Task: estimate the DFT-PBEsol result for LuAsSb (No. 129).
Answer: lowest zone-center optical phonon frequency (negative if imaginary) 35.72 1/cm

Q: What does MACE-MPA-0 (machine-learned potential) give for the Gd-Rh-Al compound Gd2Rh3Al (No. 166)?
A: The lowest zone-center optical phonon frequency (negative if imaginary) is 77.15 1/cm.

Task: estimate the DFT-PBEsol result for the Ta-Nb compound TaNb6 (No. 139).
Answer: lowest zone-center optical phonon frequency (negative if imaginary) 28.21 1/cm

Q: What does DFT-PBEsol give for ScPd6Pb2 (P-62m)?
A: The lowest zone-center optical phonon frequency (negative if imaginary) is 31.25 1/cm.

Q: What does DFT-HSE06 give for the Lu-Pt-Au compound Lu3PtAu2 (No. 123)?
A: The lowest zone-center optical phonon frequency (negative if imaginary) is 48.84 1/cm.

Q: What does DFT-PBEsol give for K2SrSb2O7 (No. 139)?
A: The lowest zone-center optical phonon frequency (negative if imaginary) is 93.85 1/cm.

Q: What does GFN1-xTB (tight binding) give for Sn7Si5 (tin silicide) (No. 6)?
A: The lowest zone-center optical phonon frequency (negative if imaginary) is -29.43 1/cm.

Q: What does DFT-PBEsol give for MnTiCl6 (manganese titanium chloride) (No. 148)?
A: The lowest zone-center optical phonon frequency (negative if imaginary) is 79.99 1/cm.

Task: estimate the rev-vdW-DF2 result for ScSeCl (No. 59).
Answer: lowest zone-center optical phonon frequency (negative if imaginary) 83.79 1/cm

Task: estimate the PBEsol+D3(BJ) result for KGaGeO4 (No. 82).
Answer: lowest zone-center optical phonon frequency (negative if imaginary) 138.9 1/cm

Task: estimate the MACE-MPA-0 (machine-learned potential) result for the Ni-Pd-Cu-Sn compound Ni2PdCuSn4 (No. 164).
Answer: lowest zone-center optical phonon frequency (negative if imaginary) 67.06 1/cm

Task: estimate the SevenNet-l3i5 (machine-learned potential) result for NpRu2Ge2 (neptunium ruthenium germanide) (No. 139).
Answer: lowest zone-center optical phonon frequency (negative if imaginary) -53.21 1/cm

Task: estimate the r2SCAN+D3(BJ) result for C6H9FO4 (No. 19) (at 6 GPa).
Answer: lowest zone-center optical phonon frequency (negative if imaginary) 55.43 1/cm

Q: What does optB88-vdW give for carbon diselenide (CSe2) (No. 136) (at 6 GPa)?
A: The lowest zone-center optical phonon frequency (negative if imaginary) is 61.40 1/cm.

Task: estimate the DFT-PBEsol result for PuRh3 (Pm-3m) (+2.4% biaxial strain in the (111) plane).
Answer: lowest zone-center optical phonon frequency (negative if imaginary) 72.17 1/cm

Task: estimate the DFT-PBEsol result for the W-Ru-Ti compound W3Ru4Ti (No. 139).
Answer: lowest zone-center optical phonon frequency (negative if imaginary) 102.6 1/cm

Task: estimate the PET-OMAD-S (machine-learned potential) result for AlSi4Mo5 (No. 123).
Answer: lowest zone-center optical phonon frequency (negative if imaginary) 60.74 1/cm

Q: What does SevenNet-0 (machine-learned potential) give for LiIrF6 (lithium iridium fluoride) (No. 166)?
A: The lowest zone-center optical phonon frequency (negative if imaginary) is -239.9 1/cm.

Q: What does DFT-PBEsol give for K2TiN2 (potassium titanium nitride) (No. 164)?
A: The lowest zone-center optical phonon frequency (negative if imaginary) is 95.54 1/cm.

Q: What does DFT (LDA) give for the Fe-Pt-Co-Ni compound Fe2PtCoNi4 (No. 123)?
A: The lowest zone-center optical phonon frequency (negative if imaginary) is 125.3 1/cm.

Task: estimate the EAM (force field) result for Au8Ag (I4/mmm).
Answer: lowest zone-center optical phonon frequency (negative if imaginary) 63.49 1/cm

Task: estimate the MACE-MPA-0 (machine-learned potential) result for Ru3Co4Ga (P4/mmm).
Answer: lowest zone-center optical phonon frequency (negative if imaginary) 97.81 1/cm

Task: estimate the HSE06+D3(BJ) result for C18Br6 (No. 43) (at 3 GPa).
Answer: lowest zone-center optical phonon frequency (negative if imaginary) 21.62 1/cm

Task: estimate the MACE-MPA-0 (machine-learned potential) result for the Cu-Zn compound CuZn5 (No. 65).
Answer: lowest zone-center optical phonon frequency (negative if imaginary) 84.07 1/cm